Relaxed structures from a DFT study of interstitial H near the interface of Al2O3 on In-terminated InAs(001)

They can include metastable forms and reference structures, such as a clean host or a free molecule. Learned potentials proposed many of the starting structures, and made any amorphous part.

A periodic cell (Al124As80H5In96O208, charge -1), relaxed in HSE06:
513
Lattice="12.2171 12.2171 0 -12.2171 12.2171 0 -0.1269 -0.2775 28.9809" pbc="T T T"
In 3.311 5.501 0.033
O -2.054 9.971 0.015
In 3.291 17.658 0.006
In 2.823 11.982 0.207
In -9.542 12.377 0.314
In -5.885 8.722 0.48
In 6.28 8.841 0.487
In 6.094 15.118 0.549
In -3.271 6.111 0.571
In -0.257 8.987 0.563
In 9.263 11.814 0.609
In -3.323 18.362 0.572
In -0.292 21.227 0.556
In -2.913 11.763 0.68
In -6.087 15.256 0.666
As 1.416 4.207 1.454
As 1.415 16.397 1.457
As 4.461 19.527 1.64
As 4.445 7.379 1.658
As 4.349 13.588 1.798
As 1.459 22.783 1.798
As 1.306 10.612 1.916
As 10.743 13.542 1.893
As -1.468 13.556 1.9
As -7.83 13.689 1.866
As -4.799 10.57 1.996
As 7.431 10.623 2.003
As -1.606 7.378 2.112
As 7.501 16.734 2.054
As -1.615 19.606 2.101
As -4.697 16.825 2.177
In 2.928 9 3.199
In 0.07 17.992 3.235
In 3.016 21.162 3.205
In 2.86 3.008 3.337
In 0.079 5.786 3.256
In -3.069 15.133 3.344
In 2.885 15.139 3.294
In 9.134 15.138 3.336
In -3.178 9.01 3.436
In 9.04 9.037 3.421
In -6.313 12.134 3.42
In 5.882 12.178 3.418
In 0.021 24.273 3.45
In 5.876 6.094 3.505
In -0.078 12.066 3.546
In 5.911 18.21 3.463
As 1.494 7.428 4.815
As 1.5 19.638 4.786
As -1.522 4.391 4.873
As 4.397 4.461 4.94
As -4.724 7.501 4.945
As -7.768 10.482 4.864
As 4.444 10.491 4.85
As -10.737 13.635 4.943
As -4.668 13.621 4.866
As 7.563 13.617 4.87
As -1.517 16.615 4.881
As 4.396 16.627 4.912
As -1.593 22.765 4.915
As 7.506 7.555 4.969
As -1.663 10.531 4.982
As 1.468 13.635 4.958
In -3.119 5.934 6.343
In -3.119 18.166 6.338
In -0.058 21.157 6.343
In -0.073 8.936 6.363
In -9.233 12.049 6.407
In 2.981 12.044 6.402
In 9.066 12.077 6.414
In -6.206 15.146 6.386
In 6.015 15.131 6.389
In -0.093 2.88 6.463
In 2.937 5.997 6.488
In -6.208 9.039 6.453
In 5.999 9.08 6.461
In -3.197 12.078 6.451
In -0.083 15.108 6.474
In 2.952 18.191 6.453
As -1.621 7.44 7.922
As 1.428 10.517 7.896
As -7.702 13.583 7.93
As 4.514 13.575 7.931
As -4.657 16.667 7.902
As 7.559 16.656 7.906
As -1.61 19.67 7.91
As 1.432 22.733 7.891
As 1.416 4.424 7.983
As 4.525 7.5 7.979
As -4.705 10.563 8.002
As 7.543 10.583 7.985
As -1.651 13.601 7.966
As 10.576 13.594 7.968
As 1.427 16.653 7.984
As 4.518 19.698 7.969
In -3.144 8.984 9.443
In 3.009 9.075 9.435
In -0.104 12.038 9.42
In 2.976 15.1 9.448
In -3.138 21.208 9.436
In 3.012 21.286 9.428
In -0.096 24.254 9.426
In -0.152 5.903 9.495
In -6.202 12.111 9.534
In 6.033 12.115 9.526
In -9.246 15.102 9.452
In -3.171 15.149 9.47
In 9.05 15.143 9.471
In -0.147 18.131 9.49
In -6.168 18.159 9.484
In 6.05 18.151 9.483
As 1.485 7.464 10.845
As 1.483 19.689 10.847
As 1.409 1.367 10.974
As -4.642 7.46 11.014
As -1.613 10.526 10.953
As -7.754 10.601 11.037
As 4.476 10.604 11.031
As 1.407 13.584 10.966
As -4.676 13.668 11.048
As -7.694 16.583 10.988
As 4.523 16.58 10.99
As -4.638 19.684 11.009
As -1.611 22.746 10.955
As -1.66 4.379 11.086
As 7.548 13.667 11.052
As -1.66 16.604 11.078
In 0.017 8.99 12.349
In 2.952 5.941 12.393
In 2.95 18.159 12.386
In 0.018 21.215 12.355
In -6.198 9.012 12.484
In 6.021 9.013 12.487
In -3.116 12.087 12.47
In 9.105 12.088 12.478
In -0.12 2.805 12.578
In -3.124 5.979 12.618
In -9.265 12.176 12.566
In 2.959 12.177 12.556
In -0.123 15.023 12.566
In -6.214 15.131 12.65
In 6.009 15.131 12.649
In -3.127 18.199 12.614
As -1.388 7.492 13.902
As 4.378 7.509 13.9
As -4.728 10.65 13.934
As 7.487 10.653 13.939
As -1.395 19.714 13.899
As 4.371 19.729 13.894
As 1.438 4.428 13.98
As 1.418 10.552 13.961
As 1.432 16.647 13.967
As 1.41 22.777 13.975
As -1.565 13.432 14.182
As 10.653 13.433 14.193
As -7.77 13.614 14.224
As 4.452 13.611 14.217
As 7.455 16.749 14.205
As -4.765 16.75 14.202
In -3.003 9.151 15.156
In 9.212 9.154 15.16
In -3.453 14.797 15.37
In 8.765 14.798 15.379
In 0.011 5.949 15.541
In -9.274 9.143 15.525
In 2.945 9.141 15.526
In 3.171 15.51 15.531
In 0.004 18.168 15.528
In 3.17 3.291 15.555
In 5.708 6.018 15.626
In 5.706 18.238 15.611
H -3.954 7.702 15.652
In -0.198 11.653 15.703
In -6.332 11.882 15.709
In 5.885 11.885 15.718
H -3.963 19.923 15.655
In -0.198 23.881 15.727
O -5.019 13.541 16.004
O 7.199 13.543 16.013
O -7.475 10.085 16.113
O 4.742 10.086 16.118
O -1.222 9.904 16.261
O -1.223 22.126 16.267
O 4.001 5.022 16.514
O 3.999 17.24 16.493
O -1.31 5.139 16.776
O -1.313 17.352 16.762
O -5.824 7.548 16.894
O 6.388 7.548 16.911
O 1.394 6.714 16.998
O 1.39 18.941 16.978
O 3.776 7.709 17.131
O 3.777 19.924 17.125
Al -7.044 8.761 17.206
Al 5.169 8.765 17.215
O -11.049 12.292 17.239
O 1.165 12.288 17.215
O -3.898 9.803 17.264
O 8.323 9.801 17.268
O 2.387 14.827 17.341
O 2.386 2.612 17.369
O -3.29 14.874 17.414
O 8.931 14.872 17.422
O 1.745 9.629 17.477
O 1.749 21.847 17.479
Al 3.034 6.111 17.599
O -2.471 7.724 17.609
Al -4.26 8.065 17.577
Al 7.958 8.062 17.579
Al 3.029 18.328 17.574
O -2.471 19.936 17.605
O -0.752 1.8 17.802
O -4.04 5.328 17.85
Al -2.405 5.953 17.774
Al -1.482 9.193 17.849
Al -4.955 13.566 17.771
Al 7.267 13.569 17.78
O -0.757 14.017 17.796
O -4.054 17.544 17.819
Al -2.413 18.163 17.758
O -6.205 12.283 17.927
O 6.015 12.286 17.936
Al 0.924 13.898 17.928
Al -1.489 21.41 17.851
Al 0.927 1.683 17.966
Al 1.341 8.076 18.138
Al 1.332 20.294 18.128
Al -10.361 11.145 18.389
Al 1.852 11.15 18.376
O -3.553 12.67 18.435
O 8.668 12.673 18.446
Al -3.544 10.948 18.53
Al 8.674 10.951 18.53
Al -3.993 3.768 18.581
O -6.514 9.623 18.598
O 5.7 9.629 18.607
Al -4.007 15.987 18.565
Al -2.236 13.969 18.706
Al 9.991 13.968 18.716
O -5.496 14.997 18.732
O 6.734 14.998 18.745
O -1.784 10.661 18.801
O 10.433 10.662 18.807
O -0.217 8.455 18.908
O -8.79 11.482 18.906
O 3.422 11.487 18.896
O 2.611 17.095 18.94
O -0.219 20.677 18.907
Al 2.933 3.14 18.988
O 2.623 4.88 18.973
Al -7.117 11.232 18.987
Al 5.095 11.24 18.997
Al 2.933 15.357 18.962
O 2.446 7.366 19.314
O -4.666 7.719 19.297
O 7.559 7.709 19.304
O 2.433 19.57 19.3
O -6.68 17.336 19.438
O 5.546 17.346 19.433
O -2.164 5.903 19.515
O -2.193 18.101 19.499
O 1.594 2.143 19.629
O 1.59 14.351 19.589
O -2.985 3.041 19.86
Al -5.819 6.508 19.906
Al 6.383 6.507 19.896
O 8.031 10.224 19.949
O -11.43 11.533 19.881
O 0.783 11.543 19.868
O -3.022 15.247 19.853
O -4.183 10.228 19.955
Al -1.027 11.518 20.15
O -7.98 14.852 20.091
O 4.233 14.872 20.079
Al -6.414 15.749 20.054
Al 5.806 15.763 20.054
Al -5.647 9.158 20.186
Al 6.567 9.164 20.191
Al 11.195 11.511 20.157
O 0.256 6.186 20.343
O -6.945 7.819 20.344
O 5.274 7.824 20.347
O -1.607 13.157 20.299
O 10.626 13.154 20.306
O 0.23 18.407 20.334
Al 1.96 5.698 20.448
Al 1.941 17.924 20.407
O -0.647 3.399 20.493
O -0.687 15.618 20.481
Al 3.567 20.125 20.544
Al -1.053 5.043 20.555
Al -0.58 7.819 20.557
Al 3.57 7.925 20.563
Al -1.082 17.268 20.559
Al -0.578 20.049 20.563
O -6.676 10.784 20.756
O 5.536 10.8 20.766
Al -3.145 18.837 20.847
Al -3.115 6.609 20.879
O -2.32 8.168 20.964
Al 0.818 15.02 21.023
O -2.322 20.384 20.953
Al 0.847 2.813 21.093
O -9.24 9.416 21.223
O 2.988 9.44 21.242
O -4.747 18.288 21.238
O -4.725 6.085 21.253
Al -2.096 2.394 21.369
Al -3.292 9.738 21.428
Al 8.924 9.746 21.422
Al -10.676 12.155 21.419
Al 1.539 12.182 21.4
Al -2.139 14.609 21.36
O 3.112 6.519 21.511
O -1.615 10.549 21.518
O 10.606 10.537 21.522
O 1.7 16.455 21.547
O 3.099 18.721 21.491
O 1.734 4.249 21.617
O -8.92 12.296 21.613
O 3.294 12.335 21.604
O 5.931 13.326 21.648
Al -7.982 13.851 21.641
Al 4.235 13.888 21.642
O -5.515 15.79 21.581
O 6.723 15.815 21.568
O -6.287 13.292 21.656
O -2.052 5.54 21.898
O 0.299 8.298 21.945
O -4.864 8.81 21.925
O 7.363 8.813 21.919
Al -8.132 10.646 21.918
O -2.109 17.749 21.887
Al 4.083 10.684 21.952
O 0.303 20.509 21.954
O 0.851 1.393 22.125
O 0.81 13.63 22.09
Al -5.62 11.728 22.243
Al 6.603 11.762 22.234
O 8.275 11.184 22.328
O -3.457 13.881 22.344
O 8.789 13.903 22.341
O 0.845 10.957 22.443
O -3.944 11.159 22.356
Al 1.646 9.361 22.475
Al 1.667 21.548 22.509
O 0.848 23.147 22.461
Al -5.147 14.379 22.613
Al 7.094 14.407 22.598
Al -5.112 5.153 22.726
Al -5.126 17.353 22.704
O -1.195 2.955 22.925
O -8.364 14.908 22.93
O 3.844 14.966 22.914
O -1.266 15.203 22.923
Al 4.057 6.407 22.971
O -6.922 17.371 23.008
O 5.296 17.403 22.976
Al 4.036 18.627 22.958
O -7.387 7.919 23.139
O 4.84 7.922 23.147
Al -0.796 10.787 23.087
Al -0.792 22.969 23.094
O -6.858 10.919 23.161
O 5.384 10.952 23.174
Al 1.487 16.808 23.324
Al 1.561 4.62 23.421
O 0.177 5.643 23.449
Al -5.68 8.157 23.374
Al 6.547 8.163 23.361
Al 8.981 12.42 23.442
O 0.122 17.847 23.4
O -3.713 4.373 23.519
Al -3.243 12.411 23.452
O -1.375 12.445 23.496
O 10.855 12.416 23.512
O -3.76 16.557 23.534
Al -1.74 5.006 23.617
O -9.202 10.377 23.588
O 3.042 10.475 23.6
Al -0.167 13.933 23.636
Al -1.794 17.168 23.596
Al -0.132 1.688 23.661
Al 0.047 7.469 23.807
O 1.777 8.304 23.827
O -5.064 12.785 23.791
O 7.171 12.829 23.769
Al 0.014 19.651 23.818
O 1.8 20.427 23.826
Al -7.415 15.932 23.926
Al 4.814 15.976 23.91
O -4.981 18.839 23.932
O -4.969 6.635 23.971
O 2.836 17.775 24.019
O 2.914 5.628 24.1
O -0.728 9.41 24.17
O -5.856 15.052 24.192
O 6.382 15.117 24.156
O 1.034 15.372 24.227
O -0.719 21.568 24.163
O 1.115 3.15 24.291
O -1.709 6.768 24.294
O -1.756 18.929 24.313
Al -7.952 11.275 24.445
Al 4.316 11.382 24.464
O 6.571 9.08 24.943
O 8.907 11.334 24.94
O -5.64 9.077 24.957
Al 2.643 9.274 25.048
O -3.289 11.347 24.965
O 4.552 13.009 24.973
Al -3.844 3.647 25.117
O -7.748 12.864 25.052
Al -3.902 15.833 25.134
Al 2.662 21.363 25.072
O 0.615 0.905 25.249
O 0.607 13.153 25.227
O -2.105 4.165 25.334
Al -5.715 13.473 25.344
Al 6.504 13.528 25.314
O -2.167 16.352 25.357
Al -4.719 10.451 25.541
O 4.543 16.807 25.53
O 4.491 4.421 25.557
Al 7.456 10.476 25.564
O 0.39 7.577 25.688
Al 3.36 18.152 25.708
Al -5.001 18.584 25.706
O 0.421 19.757 25.691
Al 3.668 6.063 25.782
Al -4.835 6.427 25.764
O 3.504 7.889 25.773
O -8.007 10.119 25.777
O 4.198 10.246 25.802
Al 1.309 14.713 25.83
O 3.596 19.937 25.758
Al 1.329 2.457 25.889
Al -0.234 9.326 25.893
O -4.042 14.221 25.923
O 8.21 14.239 25.875
Al -0.251 21.459 25.896
Al -1.681 6.93 26.028
O 1.412 10.217 25.982
Al -1.891 19.062 26.03
O 1.429 22.359 25.994
Al 5.161 8.513 26.082
O -4.906 4.654 26.158
Al -6.992 8.411 26.168
O -5.775 11.707 26.217
O 6.419 11.75 26.205
O -5.006 16.83 26.16
O 5.578 6.775 26.261
O -0.845 10.973 26.429
Al -11.546 11.764 26.41
Al 0.674 11.826 26.415
O -0.839 23.109 26.412
O -3.396 7.097 26.494
Al 9.699 11.181 26.522
Al 4.139 13.722 26.546
O -3.598 19.302 26.477
O -6.296 6.882 26.573
Al -2.53 11.183 26.57
Al -8.123 13.549 26.63
O 2.809 14.726 26.58
O -6.58 14.39 26.714
O 5.693 14.55 26.662
O -9.463 14.522 26.78
Al -6.57 16.166 26.775
Al 5.704 16.337 26.761
Al -1.273 4.061 26.868
O -1.459 8.475 26.927
O -3.778 9.939 26.929
O 8.434 9.98 26.933
Al -1.306 16.223 26.876
O -1.553 20.607 26.876
O 0.216 3.142 27.039
O -0.713 5.729 27.027
O 0.214 15.357 27.02
O -0.854 17.928 27.048
O 2.448 5.756 27.079
Al 0.86 6.645 27.142
Al -7.108 10.945 27.107
O 2.269 17.885 27.069
Al 5.071 11.009 27.189
Al 0.715 18.822 27.167
O 5.669 9.382 27.599
Al -3.49 14.017 27.645
Al 8.744 14.015 27.587
O -6.707 9.375 27.722
O 4.157 12.4 27.679
O 9.517 12.431 27.691
Al -3.083 8.551 27.758
O -8.177 12.137 27.754
O -2.799 12.399 27.755
Al -3.143 20.791 27.761
O -2.123 2.895 27.91
O -2.1 15.065 27.943
O -11.278 12.544 28.003
O 1.048 12.548 27.995
H -2.943 5.067 28.101
H -3.103 17.232 28.118
O -7.192 16.471 28.399
O 5.015 16.483 28.388
O 0.9 19.801 28.546
O 0.967 7.58 28.563
In -0.263 2.05 28.804
H 3.638 10.223 28.764
O 7.565 13.834 28.822
In -0.154 14.23 28.813
O -4.178 7.709 28.925
O -4.686 13.958 28.862
O -4.242 19.956 28.925
O -2.196 21.926 28.967
